DFT results

According to hybrid DFT (HSE06), the (110) thortveitite-type Ca₂As₂O₇ surface (terminated by 2 O, with Ca beneath, from the bulk band edges) has an E_vac − E_CBM of 2.00 eV.